formula & symmetry & functional & remark & ΔE_mix vs. I4/mmm CsRb₃I₂Br₂ and I4/mmm CsK₃I₂Br₂ [meV/atom] \\
\hline
CsK₂RbI₂Br₂ & I-4m2 & DFT (LDA) & doubtful: it includes the strain energy of another functional's geometry & -1.812 \\